At the r2SCAN level, a neutral S vacancy (VS) in LuCuHfS4 (lutetium copper hafnium sulfide) (space group P4122) (S-rich chemical potentials) shows a formation energy of 3.41 eV.
At the r2SCAN level, a neutral vanadium vacancy (Vac_V) in BaV8O21 (barium vanadium oxide) (space group P-1) (V-rich chemical potentials) shows a formation energy of 10.77 eV.
According to r2SCAN+rVV10, a neutral Te vacancy (VTe) in MgCd2ZnTe4 (magnesium cadmium zinc telluride) (space group I-42m) (Te-rich chemical potentials) has a formation energy of 2.91 eV.
According to r2SCAN+rVV10, a neutral Bi vacancy (VBi) in KBiSe2 (potassium bismuth selenide) (space group R-3m) (Bi-rich chemical potentials) has a formation energy of 4.16 eV.
According to r2SCAN, a neutral Sc vacancy (VSc) in Sc4Pt12Be intermetallic (space group Im-3m) (Sc-rich chemical potentials) has a formation energy of 5.62 eV.
According to r2SCAN+rVV10, a neutral Se vacancy (VSe) in K1 La1 Se1 Te1 (space group R3m) (Se-rich chemical potentials) has a formation energy of 5.15 eV.
According to r2SCAN+rVV10, a neutral Se vacancy (VSe) in Cs2PbSe2 (cesium lead selenide) (space group P21/c) (Se-rich chemical potentials) has a formation energy of 2.12 eV.
At the r2SCAN level, a neutral Ga vacancy (VGa) in CoIr3Ga4 intermetallic (space group Im-3m) (Ga-rich chemical potentials) shows a formation energy of 1.01 eV.
At the r2SCAN+rVV10 level, a neutral As vacancy (VAs) in As1 Ir1 Se1 (space group P21) (As-rich chemical potentials) shows a formation energy of 3.89 eV.
According to PBEsol, a neutral N vacancy (VN) in Eu4Hf13N21 (europium hafnium nitride) (space group C2/m) (N-rich chemical potentials) has a formation energy of 0.72 eV.
At the r2SCAN level, a neutral O vacancy in Ca3YSc8O16 (space group Pm) (O-rich) shows a formation energy of 6.87 eV.
At the r2SCAN level, a neutral O vacancy (VO) in As7 O32 Sb1 Sc8 (space group I-42m) (O-rich chemical potentials) shows a formation energy of 1.75 eV.